First-principles data

PBE gives the Ni-Mn-In compound Ni2MnIn [Fm-3m] (remark: without LO-TO splitting) a highest zone-center phonon of 216 cm⁻¹.